Computed values

Crystal; Symmetry; Method; Result
monoclinic Y₆C₂Te₃S; C2/m; HSE06 hybrid DFT; computed fundamental gap including spin–orbit effects 0.00 eV
VNi2Cu; P4/mmm; r2SCAN meta-GGA; "reflectance dip wavelength 570 nm; reflectance at the dip minimum 58 %"
tetragonal Sr₂AuIn; P4/mmm; r2SCAN meta-GGA; bulk modulus B0 36 GPa
Na4Mn3PaSe8; R-3m; r2SCAN meta-GGA; DOS(EF) 0.20 per eV per atom
trigonal CsPbErBr₆; P312; r²SCAN+rVV10; electron effective mass m* 1.50 mₑ
tetragonal Ba₈As₅Cl; I4̄; r²SCAN+rVV10; "occupation n_5p per Ba atom 6.0; mean energy of the filled barium 5p states measured from the valence band edge -13.21 eV; occupation n_4s per As atom 1.8; mean energy of the filled arsenic 4s states measured from the valence band edge -8.76 eV; occupation n_4p per As atom 5.0; mean energy of the filled arsenic 4p states measured from the valence band edge -0.84 eV"
La4RuAg; C2/c; r2SCAN meta-GGA; "nearest-neighbour La–Ru distance 2.61 Å; nearest-neighbour La–Ag distance 3.18 Å"
monoclinic LaYCo₂Si₄; Pm; r2SCAN meta-GGA; "occupation n_3d per Co atom 8.0; cobalt 3d band centre (filled states only, Fermi level at zero) -2.09 eV; occupation n_3p per Si atom 2.9; silicon 3p band centre (filled states only, Fermi level at zero) -3.59 eV"
rhombohedral Li₂MnWO₆; R3; r²SCAN+U shifted to the HSE06 gap; "n(E ⊥ c) at 589 nm 2.67; refractive index nc at 589 nm 2.76"
orthorhombic NbCrRu; Amm2; r2SCAN meta-GGA; ΔHf 0.0 eV per atom
tetragonal Ca₂Ni₆P₅; I4/mmm; r2SCAN meta-GGA; "optical reflectivity R at 450 nm 37 %; optical reflectivity R at 550 nm 43 %; optical reflectivity R at 633 nm 41 %; optical reflectivity R at 650 nm 41 %"
Sr3Pt2Al9; Immm; r2SCAN meta-GGA; DOS(EF) 0.39 per eV per atom
orthorhombic Rb₃TaTe₂S₂; Fmm2; r²SCAN+rVV10; "occupation n_4p per Rb atom 6.0; mean energy of the filled rubidium 4p states measured from the valence band edge -10.64 eV; occupation n_5d per Ta atom 3.7; occupation n_5s per Te atom 1.8; mean energy of the filled tellurium 5s states measured from the valence band edge -9.59 eV; occupation n_5p per Te atom 4.9"
monoclinic Rb₃PaNp₂Te₆; C2/m; r²SCAN+rVV10; DOS(EF) 0.48 per eV per atom
cubic ZnMn₄S₈; F4̄3m; r2SCAN meta-GGA; "unscreened intraband plasma energy 2.15 eV; first (lowest) plasmon energy 20.32 eV; solar absorptance αs (opaque) 64 %; visible transmittance T_vis at a film thickness of 10 nm 46 %; mean ε2 over 800–2500 nm (interband only, no Drude term) 11"
tetragonal Cs₉ScO₄; I4/mcm; r²SCAN+rVV10; "mean net atomic charge of Cs from Bader analysis 0.43 e; mean net atomic charge of Sc from Bader analysis 1.90 e; mean net atomic charge of O from Bader analysis -1.44 e"